Computed values

With ωB97X-D3(BJ), we obtain for gaseous IrO⁻ (triplet, anion of: iridium monoxide) an Ir–O interatomic distance of 1.700 Å. Calculations on the Pd_5 cluster on Ru(0001) with a 1/4 ML (2×2) O overlayer in hcp hollow sites (lowest-energy 2D structure, lying flat) with r2SCAN+rVV10 (remark: the slab's magnetism may be an artefact) yield a d_min(Pd-Pd) in the cluster of 2.72 Å, a shortest distance to a surface Ru atom of 2.61 Å, a cluster net charge from Bader analysis of -0.30 e, a ms of the cluster (Hirshfeld, net) of 0.0 μB and an E_adh, frozen free-cluster reference (positive = bound) of 12.55 eV. With PBEsol + non-self-consistent spin-orbit coupling on rescaled r2SCAN geometries, we obtain for an unsupported (100) film with a thickness of 2.19 nm, made of PtAl (space group P213) (18 layers of atoms, each face ending in aluminum and platinum, cut 0.92 Å above the Al/Pt layer beneath) a density of states at the Fermi level of 0.151 states/(eV atom). With harmonic transition-state theory on optB88-vdW//rev-vdW-DF2, we obtain for CH3CN* + O* -> CH2CN* + OH* on Co (0001) (remark: the same calculation in rev-vdW-DF2 missed its lab check on barriers) a log₁₀(k1/s⁻¹), forward step, per site with θ = 1 for each adsorbed reactant, T = 200 °C of -0.5, a log₁₀(k1/s⁻¹), forward step, per site with θ = 1 for each adsorbed reactant, T = 300 °C of 1.9, a log₁₀(k1/s⁻¹), forward step, per site with θ = 1 for each adsorbed reactant, T = 400 °C of 3.5 and a log₁₀(k_−1/s⁻¹), reverse step, per site with θ = 1 for each reacting adsorbate, T = 300 °C of 7.6.